DFT results

Crystal, Symmetry, Case, Method, Remark, Work function [eV], lab value
WMoAl2, P4mm, "(110) surface, 11.4 Å film", mBEEF, -, 4.61, -
tetragonal RuAl2 intermetallic, "I4/mmm, #139", "(001) face, 8.4 Å film", LDA, -, 3.15, -
gold antimonide (Au8Sb), -, "(110) thin film, about 13 Å thick, with Pd for the outermost Au", HISS, -, 4.75, -
tetragonal TaNb2W3 intermetallic, "P4/mmm, #123", "(110) face, 6.8 Å film", optPBE-vdW, -, 4.83, -
tetragonal IrLaSbO(100) surface, "P4/nmm, #129", 8.4 Å film, PBEsol, -, 3.59, -
Hf2In5 intermetallic, -, "(100) thin film, about 10 Å thick, with Tl for the outermost In", HSE12, -, 3.82, -
orthorhombic Ti3TaW4 intermetallic, "Cmm2, #35", "(100) face, 6.3 Å film", HISS, -, 3.83, -
monoclinic TaHf2S4Se2, "C2/m, #12", "two-dimensional crystal, 4 layers", LDA, -, 5.45, -
orthorhombic CoPt3Ni2 intermetallic, "Cmmm, #65", "(010) face, 11.4 Å film", r2SCAN, -, 5.19, -
tantalum gallium carbide (Ta4Ga2C), -, "(100) thin film, about 7 Å thick (on the ordered crystal's own axes), with Nb for the outermost Ta", PBEsol, -, 4.28, -
orthorhombic strontium silver aluminum silicide (SrAgAl2Si), "Imm2, #44", "(010) face, 6.6 Å film", PBEsol, -, 3.73, -
PtNi2 intermetallic, -, "(001) thin film, about 11 Å thick", HSE06, "doubtful: the cells may be in different spin or electronic states, so their differences needn't come from the stated change", 4.87, -
BaMg2Au, -, "(001) film, about 13 Å thick (on the ordered crystal's own axes), with Li for the outermost Mg", rev-vdW-DF2, -, 2.97, -
monoclinic strontium copper germanide (Sr2CuGe2), "C2/m, #12", "(001) face, 9.9 Å film", vdW-DF3-opt2, -, 3.08, -
CaScZnGa intermetallic, -, "(110) thin film, about 7 Å thick", MS-PBEl, -, 3.45, -
La6GaSb2, P-62m, "(10-10) surface, 7.4 Å film", HSE06, -, 2.63, -
tetragonal TaMo6 intermetallic, "I4/mmm, #139", "(100) face, 7.9 Å film", MS-PBEl, -, 3.79, -
tetragonal Au2Sn intermetallic, "I4/mmm, #139", "(101) face, 17.0 Å film", LDA, -, 4.44, -
tetragonal PrTeCl(100) surface, "P4/nmm, #129", 4.4 Å film, PBEsol, -, 5.07, -
Mg3YCu3, -, "(0001) film, about 9 Å thick (on the ordered crystal's own axes), with Li for the outermost Mg", PBEsol, -, 3.33, -
NiAs-type scandium monotelluride(11-20) surface, "P6_3/mmc, #194", 14.1 Å film, r2SCAN, -, 3.36, -
rhombohedral iron(0001) surface, "R-3m, #166", 7.7 Å film, PBEsol, -, 5.35, Fe (Im-3m): work function 4.67 eV
tetragonal W3GeSi5(110) surface, "I4mm, #107", 6.8 Å film, PBEsol, -, 4.40, -
Ca3Pd2Au, -, "(110) film, about 7 Å thick, with Cu for the outermost Au", HSE06, -, 3.08, -